Calculated properties

HSE06@PBE run on La3ReO8 (space group Cmcm), +1% uniaxial strain along [100] finished: calculated bandgap energy = 3.42 eV
GW (G0W0@PBE) run on Al3P2As (space group P3m1), biaxial ε_∥ = +2.4%, (0001) plane finished: calculated bandgap energy = 2.04 eV
RPBE run on Rb2NiTe2 (space group Immm), -1% [010] uniaxial strain finished: calculated bandgap energy = 0.42 eV
HSE06 hybrid DFT run on bazirite (BaZrSi3O9), biaxial ε_∥ = -1.5%, (0001) plane finished: calculated bandgap energy = 6.61 eV
HSE06@PBE run on double perovskite Cs2AgInF6, uniaxial strain ∥ [001]: +3%, transverse dimensions constant finished: calculated bandgap energy = 4.02 eV
GW (G0W0@PBEsol) run on 4H-SiC (space group P63mc), at 4 GPa finished: calculated bandgap energy = 3.09 eV; vs expt.: SiC (4H, P63mc) at ambient pressure: band gap 3.2 eV (300 K)
DFT (PBEsol) run on Si5Sn (space group R32) finished: calculated bandgap energy = 0.00 eV
PBE+D3(BJ) run on rock-salt CdTe (space group Fm-3m), -4.5% biaxial strain in the (001) plane finished: calculated bandgap energy = 0.00 eV; vs expt.: unstrained CdTe (phase not stated): band gap 1.5 eV (bulk crystal)
HSEsol run on NaFeSe2 (space group C222_1) finished: calculated bandgap energy = 1.78 eV
HSE06@PBE run on SnWO5 (space group Pmn21) finished: calculated bandgap energy = 2.66 eV
revPBE+D3(BJ) run on Li3Hg (space group Fm-3m), +1.6% biaxial strain in (110), no Poisson relaxation finished: calculated bandgap energy = 0.00 eV
r2SCAN meta-GGA run on NiAl2 (space group I4/mmm), under +6.75% shear between [001] and [100] finished: calculated bandgap energy = 0.00 eV